At the scalar-relativistic r2SCAN level, a pair of neutral Si and Y atoms in vacuum (lowest state found, a positive value means Y is the positive end of the dipole) shows a dipole moment (0.5 Å apart) of 2.86 D, a dipole moment (0.6 Å apart) of 4.64 D, a dipole moment (0.7 Å apart) of 4.76 D, a dipole moment (0.8 Å apart) of 4.55 D, a dipole moment (0.9 Å apart) of 3.82 D and a dipole moment (1 Å apart) of 3.44 D. According to B3LYP-D4/C-PCM, the fifth intermediate in the aqueous cleavage of the Si-O bond of Si(NH2)2(OH)-OSiH3 (a cluster model of silicon oxynitride) by HF with H3O⁺ (3 further explicit waters, etchant at 1 mol/L, its parts already together, associative path; at this point: adduct) has a Si-O distance (bond to the leaving group) of 1.878 Å, a Si-F distance (new bond) of 1.705 Å and an angle between the new bond and the bond to the leaving group of 85 degrees. According to rev-vdW-DF2, the reaction Rh(C2H5)F2* → RhF2* + C2H5* on Al/Rh-terminated RhAl(110) (remark: this method puts whole depositions too far uphill) has a reaction energy (each species adsorbed separately) of 0.42 eV. According to optB88-vdW//rev-vdW-DF2, the reaction MoCp(CO)2(NO)* + O* → MoCp(CO)(NO)* + CO2* on Mo(111) (remark: the same calculation in rev-vdW-DF2 missed its lab check; a much lower path may exist; only an estimate, as no saddle converged) has an activation barrier from the separately adsorbed reactants of 2.84 eV. At the LAK on r2SCAN geometries level, a Zn atom (bonded to 5 O; 3.87 Å from the defect) at an O vacancy (charge 0; the missing O was bonded to 2 In and 2 Zn; nearest metals In at 2.0 Å, In at 2.2 Å, Zn at 2.6 Å, Zn at 3.1 Å and In at 3.7 Å) in amorphous indium gallium zinc oxide with an atomic ratio of In:Ga:Zn = 2:1:2 (remark: such values missed their lab check; a learned potential made the glass; it may ionize in a larger cell) shows a quadrupole coupling C_Q of ⁶⁷Zn of 21.6 MHz. According to DFT-PBEsol, the band of the rock of CH3 bonded to Si (the highest in wavenumber of 3 such; 2 modes per cell) at the reacting site after the step O-H* + O-SiMe2(NMe2)* → (O)2SiMe2* + HNMe2 (earlier: SiMe2(NMe2)2 binds at O-H and loses NMe2 as HNMe2) on a-SiO<sub>2</sub> terminated by OH at an areal density of 4.1 nm⁻² (in-plane cell area of 1.5 nm²) (remark: not checked against measurements; one small patch, and a learned potential made the glass; the product may have lower forms) has an infrared intensity (per cell, field normal to the surface) of 4.3 km/mol. According to PBEsol (partly with r2SCAN force constants) + T-matrix and Boltzmann transport, copper incorporated on the carbon sublattice (Cu<sub>C</sub>) in 4H-carborundum (space group P6<sub>3</sub>mc) (4H polytype, C k site, charge state +3, Cu relaxed off-site, free-carrier scattering neglected, directionally averaged) (remark: the same calculation in r2SCAN missed its lab check on dopants that give free carriers; the defect's scattering is probably a little low; may not be converged in the phonon mesh; from a small supercell, whose images affect the defect strongly) has a threshold defect concentration (lowering the lattice thermal conductivity at 300 K by 10%) of 2e+18 cm⁻³ and a threshold defect concentration (lowering the lattice thermal conductivity at 300 K by 50%) of 3.3e+19 cm⁻³. According to harmonic transition-state theory on r2SCAN+rVV10//rev-vdW-DF2, the reaction Ir(CH2CHCH2)2(CH2CHCH)* → Ir(CH2CHCH2)2* + CH2CHCH* on Ir(111) (remark: the same calculation in rev-vdW-DF2 missed its lab check on barriers) has a log10 of the forward rate constant in s⁻¹ (200 °C) of 8.4, a log10 of the forward rate constant in s⁻¹ (300 °C) of 9.4, a log10 of the forward rate constant in s⁻¹ (400 °C) of 10.1 and a log10 of the backward rate constant in s⁻¹ (300 °C, per site at unit coverages) of 3.0.